First-principles data

* clean InSb(110), neutral C atom on Sb's site, 1.80 nm² cell: r²SCAN+rVV10 net Bader charge on the C atom in the outermost atomic layer -1.12 e, QTAIM charge of the C atom in the second atomic layer -1.33 e, net atomic charge of C from Bader analysis, third layer -1.31 e, q(C), Bader, 4th atomic layer -1.32 e, C Bader charge, sixth atomic layer -1.31 e
* rhombohedral aluminum fluoride, C replacing Al: r2SCAN Bader charge of the C atom in charge state -4 -0.92 e
* orthorhombic lead zirconate, C interstitial: r2SCAN Bader charge of the C atom in charge state +4 2.28 e, Bader charge of the C atom in charge state -2 -0.77 e
* AlGa₇As₈ (space group F-43m), C replacing Ga, chemically ordered alloy, 4a site, 4 As neighbors, mean bond length 2.46 Å: r2SCAN Bader charge of the C atom in charge state +1 -0.82 e, Bader charge of the C atom in charge state 0 -0.76 e, Bader charge of the C atom in charge state -1 -0.92 e